Crystal, Space group, Case, Theory, Result
monoclinic ZrO2(CO2), "C2, No. 5", no spin, r2SCAN+rVV10, density 3.66 g/cm³; cohesive energy 6.69 eV/atom
tetragonal Cr3N2(211) surface, "I4/mmm, No. 139", -, r2SCAN+rVV10, work function 4.00 eV